First-principles data

Si segregated at the Σ7 (321)[-111] symmetric tilt grain boundary in fcc Ir, solute coverage of one atom per 0.83 nm² by r²SCAN (remark: this method missed its lab check) => segregation energy at the preferred site with respect to the substitutional position in bulk Ir (negative = exothermic) -0.91 eV
Si segregant at the N-terminated Ir(111)/TiN(111) coincidence interface, solute at the most open of the Ir sites, 1.02 nm² of interface per solute, matching 16:13 surface unit cells, rotated 13.9°, TiN at 0.8% and 0.8% strain by r²SCAN (remark: not checked against measurements; an idealized interface, with no sites tried inside the TiN) => segregation energy from substitutional solution in bulk iridium (negative when the solute is bound) -0.68 eV